Formula & Space group & Functional & Remark & Energy of mixing from SiC2N4 and GeC2N4 in the Pn-3m structure [meV/atom] \\
\hline
cubic ordered Si$_{0.5}$Ge$_{0.5}$C$_{2}$N$_{4}$ & No. 215 & LDA & doubtful: it includes the strain energy of another functional's geometry & -0.244 \\